CaNi2Al4Si3 (space group P-3m1), (01-12) surface, no spin
functional: DFT (r2SCAN)
work function: 3.80 eV

Na16W5Mo3O32 (space group Cmm2)
functional: DFT (r2SCAN)
density: 4.63 g/cm³
energy above competing phases: 0 meV/atom
cohesive energy: 5.25 eV/atom

(112)-oriented LiTl2InCl6 surface (space group I4/m, no. 87), against: GaAs
functional: HSE06, with the vacuum from r²SCAN+rVV10
ionisation energy by HSE06: 8.04 eV
electron affinity by HSE06: 3.84 eV

Ba2Pd2Sn (space group C2/c), (20-1) surface
functional: DFT (r2SCAN)
work function: 2.69 eV

aluminum-doped 4H-SiC with a doping concentration of 10^19.6 cm⁻³, grown at 1950 °C, an anion share of 0.5 and a hydrogen pressure of 10^−1 bar
functional: our DFT code (r²SCAN)
remark: hydrogen from H2 or its compound with the anion, whichever gives it the lower chemical potential
log10 of the holes per cm³: 18.86
acceptor level: 0.160 eV
supersaturation: -0.687 eV

thallium in copper at −1.5 GPa and 237 °C
functional: DFT-PBEsol
remark: positive pressure is hydrostatic tension
solute-vacancy binding energy: 0.418 eV
solute's relaxation volume: 11.5 Å³

(013)-oriented Dy2NiSi2 surface (space group Immm, no. 71)
functional: DFT (r2SCAN)
surface energy: 1.48 J/m²

(110)-oriented LiYPd2 surface (space group Fm-3m, no. 225)
functional: DFT (r2SCAN)
surface energy: 1.02 J/m²

NiAs-type MgPo
functional: r²SCAN+rVV10
volume: 28.5 Å³ per atom

YScNi2 (space group Fm-3m), (110) surface, no spin
functional: DFT-PBE
work function: 3.21 eV

Ag(100)|NiO|NiO|NiO at −1.5% strain
functional: our DFT code (r²SCAN)
work function: 3.80 eV
ordering energy: 139 meV
film's stress: -0.428 N/m
work of separation: 0.982 J/m²

TiN-gated stack of 2.1-nm-thick HfO2 on 0.7-nm-thick SiO2 with 2 C at the second atomic plane and with 3 of the O-plane sites and 4 of the contact-plane sites left empty
functional: VASP (PBE)
threshold voltage: 0.130 V
log10 of the gate leakage: -4.46 A/cm²
channel charge: 8.41 10¹²/cm²
effective work function: 4.34 eV